Computed values

Crystal	Space group	Case	Theory	Remark	Result
amorphous In-Ga-O with In:Ga = 3:1	-	H on metal at interstitial H (charge -1)	HSE06 on r2SCAN geometries	such values missed their lab check, which had only other elements; a learned potential made the glass; some sites may ionize in a larger cell; some sites aren't minima in HSE06; some sites include a lasting rearrangement of the glass; most sites probably have a lower form	magnitude of the ²H NQCC C_Q, 34-site average 0.062 MHz; ²H quadrupole coupling e²qQ/h (C_Q), smallest magnitude among 34 sites 0.023 MHz; maximum magnitude of the ²H quadrupolar coupling constant C_Q over 34 sites 0.114 MHz; ²H C_Q magnitude std. dev. (1σ, 34 sites) 0.019 MHz; mean absolute value of C_Q(H-2) over the 21 sites bonded to 2 In 0.060 MHz; ²H NQCC magnitude abs(C_Q), averaged over the 7 sites where it is bonded to 1 In and 1 Ga 0.071 MHz
reaction Co(iPr-dad)2* → Co(CH3CH(CH3)NCHCNCH(CH3)CH3)(iPr-dad)* + H* on Si-terminated CoSi2(111) precovered with 2.0 N(CH3)2 per nm²	-	1.49 nm² cell, iPr-dad: 1,4-diisopropyl-1,4-diazabutadiene	harmonic transition-state theory on optB88-vdW//rev-vdW-DF2	the same calculation in rev-vdW-DF2 missed its lab check on clean surfaces' barriers; the barrier may be too high, as the path starts above the reactants' lowest state; may be too fast, as any rise to the separated fragments isn't counted	log10 k_fwd (s⁻¹) at 200 °C 3.2; log10 k_fwd (s⁻¹) at 300 °C 4.8; log10 k_fwd (s⁻¹) at 400 °C 5.9
polar o-HfO2 co-doped on the cation sublattice with Ba (6.25%) and Ta (12.5%)	-	fully relaxed, one Hf26Ta4Ba2O64 special quasirandom structure (SQS), single-domain, x_1 along the long axis and x_3 along P, with P referenced to fluorite	r2SCAN+rVV10	-	clamped-ion term e33^(0) 0.60 C/m2; relaxed-ion minus clamped-ion piezoelectric constant e33 -2.02 C/m2; C33 (clamped-ion) 432 GPa
additional S atom in a-WSi2	-	not ZPE-corrected, mean across cells	PBEsol on rescaled r2SCAN geometries	not checked against measurements; for H in metallic glasses such barriers are mostly above the measured ones; a learned potential made the glass	permeation activation energy (per atom, referenced to gas-phase triplet S2) 2.15 eV
uncovered (111) face of palladium	-	O atom (in C5O5W; bonded to C; O-C 1.14 Å) of reacted W(CO)6 (split into C5O5W (on Pd) and CO (on Pd)), adsorbate coverage of 0.95 per nm²	r2SCAN+rVV10	other products may be lower	height h above the top non-H atom of the adsorbate-free slab 5.2 angstrom
4H-SiC	P63mc	C on Si's site next to C on Si's site, 4H polytype, charge +1, spin 1/2, on the quasi-cubic site of Si and the quasi-cubic site of Si, about C1 symmetry, nucleus: Si with 4 C at 1.86 to 1.91 Å, 1.91 Å from the atom with the most spin	DD-PBE0 on HSE06 geometries	the isotropic part lacks core polarization	isotropic hyperfine interaction with the ²⁹Si nucleus 28.9 MHz; axial component b of the ²⁹Si hyperfine tensor (A∥ = a + 2b) 1.45 MHz
CdTe	-	nearest-neighbor Cl_Te–P_Te pair, net charge 0 e	r²SCAN	such values missed their lab check, which had only other elements	ΔE_B(Te 3d) relative to the perfect crystal (initial state, mean of 2 atoms 6.0 Å from the defect centre) 0.09 eV; initial-state Te 3d core-level binding energy shift relative to the pristine crystal, averaged over 2 atoms at 6.1 Å from the defect center (lower value of 2 inequivalent site types at that distance) -0.11 eV; initial-state chemical shift of the tellurium 3d binding energy, referenced to the perfect lattice, for the atom with the higher value of 2 distinct kinds lying 6.1 Å from the centre of the defect 0.11 eV; initial-state Te 3d core-level binding energy shift relative to the pristine crystal for an atom 6.9 Å from the defect center 0.10 eV; initial-state Te 3d core-level binding energy shift relative to the pristine crystal for an atom 7.0 Å from the defect center -0.12 eV
reaction AlH(CH3)2* + CuI* → AlH(CH3)2I* + Cu* on Al/Cu-terminated η2-CuAl(001) (axes b < c < a)	-	-	optB88-vdW//rev-vdW-DF2	the same calculation in rev-vdW-DF2 missed its lab check	activation barrier with respect to the separately adsorbed reactants 0.97 eV
one Ar atom on free-standing monolayer 1H-MoS2 with a vacancy of one Mo and three of its S neighbours (cut from the upper face)	-	-	rev-vdW-DF2 on r2SCAN+rVV10 geometries	r2SCAN+rVV10 missed its lab check on the few such cases measured; the defect has reconstructed, with an atom moved to another site	upper-side physisorption binding energy, negative if binding is favourable -0.108 eV; energy in the potential well inside the pore with respect to the isolated gas species -0.129 eV; adsorption energy (in its physisorption well on the way out below, negative if bound) -0.140 eV
Pca2₁ Hf0.5Zr0.5O2	-	(011) layer, +1% biaxial strain, one quasi-random Hf16Zr16O64 structure, lowest polarization-inversion path found with no constraint on the path, 32 formula units	r2SCAN+rVV10	the saddle is unconfirmed	transition-state cell volume normalized per cation site 33.29 Å^3; theoretical VBM–CBM gap (at the transition state) 4.7 eV
reaction Ni(tmeda)Cl2* → Ni(tmeda)Cl* + Cl* on Al/Ni-terminated NiAl(110) precovered with 5.5 C2H5 per nm²	-	1.64 nm² cell, tmeda: tetramethylethylenediamine	rev-vdW-DF2	the layer has a lower arrangement that the search missed; the saddle has no imaginary mode on a rigid slab; the layer rearranges into a higher form than its reference, and a lower one may exist; the search may have missed a lower arrangement of the layer	Ni–Cl distance in the transition state, breaking bond 3.31 angstrom; q_Bader(ads) at the TS -0.69 e; zero-point energy correction to the forward activation energy -0.02 eV
bismuth at the Σ9 (114)[1-10] symmetric tilt grain boundary in fcc copper	-	A = 1.08 nm² per solute	RPBE	only its sign in r2SCAN was checked against measurements	Rice-Wang change in work of separation per solute atom, solute at its most stable site on either fracture surface (negative if embrittling) -1.59 eV
ZnTe (F-43m) with As on 1.56% of the Te sites (2.8×10²⁰ cm⁻³)	-	periodic array of neutral dopants, at the undoped r2SCAN+rVV10 lattice, no spin-orbit coupling	r²SCAN	the same calculation in HSE06 missed its lab check	doping-induced increase in optical bandgap 0.155 eV; hole optical effective mass 0.529 mₑ; unscreened Drude plasma energy 0.851 eV
(110) surface of tungsten with a 2×1 superstructure of oxygen in threefold hollows at half-monolayer coverage	-	O atom (in CH2O; bonded to H and C; donating an H bond to O) of reacted HCOOH (split into CH2O (on W) and O (on W)), adsorbate coverage of 0.88 per nm²	r2SCAN on r2SCAN+rVV10 geometries	other products may be lower	net Bader charge of the oxygen atom in the ground state -1.22 e; atoms-in-molecules (AIM) charge on O with the core vacancy present and its charge counted -0.96 e; gain in QTAIM electron population of the adsorbate due to the core hole (exaggerates the charge transfer) 0.77
CoCp2 adsorbed on bare θ-TaN(0001), ending in Ta	-	coverage 1.12 per nm², intact	r2SCAN+rVV10	partly dissociated, with a bond stretched by over 18%; the surface is metastable, as it has a lower form	deformation energy of the surface 0.14 eV; ΔE_def of the adsorbate 12.92 eV; interaction energy between the distorted adsorbate and distorted surface -20.56 eV; ΔE_c,nl on adsorption (nonlocal dispersion term) -1.29 eV
a-In–Ga–Zn–O with cation ratio In:Ga:Zn = 1:3:6	-	Zn atom (neighbours O at 1.96, 1.98 and 2.05 Å; H at 1.58 Å; nearest metal Zn at 2.87 Å; 1.58 Å from the defect) at interstitial H (charge -1; as H on metal; nearest metals Zn at 1.6 Å, In at 2.2 Å, Zn at 2.6 Å, Ga at 2.7 Å and Ga at 3.1 Å)	LAK ΔSCF on r2SCAN geometries	not checked against measurements; a learned potential made the glass; usually not the lowest form at this charge; includes a lasting rearrangement of the glass; without the cell's charged background, about 0.2 eV higher per unit of positive charge	Zn 2p core-level binding energy shift relative to the Zn average in the defect-free film 0.05 eV
N3≡Ga• + NH2 near the polar-face Si3N4/Al0.25Ga0.75N interface	-	Al0.25Ga0.75N side of interface 1 with Si3N4 (Al0.25Ga0.75N(0001), metal polarity), distance 0.6 Å	HISS	one site in one model; the defect moves or rebonds away from this site; the site was built around H, so may be tight; a lower structure may be missing; the passivant also bonds to other atoms; its depth differs with its charge; not checked against measurements	binding energy of NH2 (positive for bound) referenced to the free NH2 radical, E_F at the conduction-band minimum of Al0.25Ga0.75N 3.06 eV
Cl diffusion along the Σ9 (221)[1-10] STGB in fcc Ir	-	-	GGA-PBEsol	the same calculation in r2SCAN missed its lab check	energy of substitutional Cl relative to the lowest-energy Cl configuration there 0.00 eV; energy of the Cl–vacancy pair on the Ir lattice sites above the Cl ground-state configuration there 0.53 eV; Cl interstitial(cy) energy relative to the Cl ground-state configuration there 1.58 eV
amorphous In-Ga-Zn oxide (In:Ga:Zn = 5:1:3)	-	O atom (neighbours In at 2.14 Å (which has 6 O), In at 2.17 Å (5 O), In at 2.20 Å (6 O), Zn at 2.38 Å (5 O); 2.68 Å from the defect) at interstitial H (charge -1; as H on metal; nearest metals Zn at 1.7 Å, In at 1.9 Å, Zn at 2.6 Å, In at 3.2 Å and In at 3.3 Å)	LAK ΔSCF on r2SCAN geometries	not checked against measurements; a learned potential made the glass; usually not the lowest form at this charge; includes a lasting rearrangement of the glass; without the cell's charged background, about 0.2 eV higher per unit of positive charge	O 1s core-level binding energy shift relative to the O average in the defect-free film -0.77 eV
alpha-Al2O3	R-3c	nearest-neighbor Ge_Al–Mg_Al pair, ground-state structure at each charge state q	HSE	the pair may not be bound; its two charges lie on unlike sites or axes; not checked against measurements	CTL (0/-2) referenced to the valence band edge, cell volume changed hydrostatically by -1.5% 6.273 eV; CTL (0/-2) referenced to the valence band edge, cell volume changed hydrostatically by +1.5% 5.981 eV; ε(0/-2) − E_VBM at -2% biaxial (001) strain 6.457 eV; ε(0/-2) − E_VBM at +2% biaxial (001) strain 5.578 eV; ε(0/-2) − E_VBM for the lowest-energy orientation under [100] uniaxial stress at -1% strain 6.173 eV; ε(0/-2) − E_VBM for the lowest-energy orientation under [100] uniaxial stress at +1% strain 6.015 eV
wurtzite AlN	P63mc	Mg on Al's site, net spin 1 μB at charge 0 and 0 μB at charge -1	HISS	such values missed their lab check	vertical transition energy for radiative electron capture, initial charge state 0 4.53 eV; vertical electron photoionization energy of the defect in charge state -1 6.39 eV; vertical emission energy for radiative capture of a hole by the defect in charge state -1 0.23 eV; E_opt (vertical), hole photoionization to the valence band from charge 0 2.09 eV
nitrided SiO2 on Si0.75Ge0.25(110) pseudomorphic to Si	-	O atom (bonded to 2 Si at 1.60 to 1.66 Å with an angle of 157°; 3.1 Å from the defect's centre; 0.7 Å into the amorphous SiO2 from the interface) at a Si dangling bond (backed by two Si and one Ge) (charge -1; 0.3 Å into the Si0.75Ge0.25 from the interface) in a stack	HSE06 ΔSCF	atoms' shifts narrowly missed their lab check; one small model of the interface	O 1s core-level shift relative to the same atom in the defect-free structure -0.59 eV
InP cluster In(OH)2(H2O)-PH2, first transition state of aqueous In-P bond oxidation by H2O2	-	2 further explicit waters, etchant at 1 mol/L, multistep oxidation; at this point: P-O forms, O-O breaks and H transfer	ωB97M-V/SMD//B3LYP-D4	probably too high, as this functional overestimates saddles with a long O-O bond	Wiberg bond index of the In–P bond to the leaving group 0.78; IAO atomic charge at the In centre 1.37 e; IAO-derived partial atomic charge on the P being displaced -0.08 e
amorphous In-Ga-O with In:Ga = 1:2	-	O atom (bonded to 1 In and 2 Ga; 3.31 Å from the defect) at an O vacancy holding two H (charge +2; as one H on metal and a hydroxyl; the missing O was bonded to 3 Ga; nearest metals Ga at 1.8 Å, Ga at 2.3 Å, Ga at 2.7 Å, Ga at 3.0 Å and Ga at 3.0 Å)	HSE06 on r2SCAN geometries	such values missed their lab check; a learned potential made the glass	¹⁷O quadrupolar coupling constant C_Q 4.83 MHz